[r²SCAN] triclinic intermetallic La2NbAg (P-1, #2): computed band gap = 0.00 eV